{"compound": "h-BN", "system": "N on the B site (N(B)), at the measured lattice, charge -1, spin 1/2, about Cs symmetry, nucleus: B with 3 N at 1.45 to 1.48 Å, 2.5 Å from the atom with the most spin, mean of 2 alike", "method": "HSE", "remark": "a lower, rearranged state exists; in a test radical the isotropic part was over 25% off the all-electron value", "¹¹B Fermi contact term A_iso [MHz]": 10.3, "dipolar hyperfine coupling T of ¹¹B (A∥ = a_iso + 2T) [MHz]": 2.08}